First-principles data

At the HSE06 (partly with r²SCAN force constants) + T-matrix and Boltzmann transport level, an iodine-for-carbon substitution in 4H-SiC (4H polytype, hexagonal (h) C site, charge +3, no free-carrier scattering, 1e20 defects/cm³, averaged over directions) (remark: the same calculation in r2SCAN missed its lab check on dopants that give free carriers; the defect's scattering is probably a little low; from a small supercell, whose images affect the defect strongly) shows a phonon thermal conductivity degradation (T = 300 K) of 70 % and a thermal resistivity increment ΔW (300 K) of 4.9 m K/kW.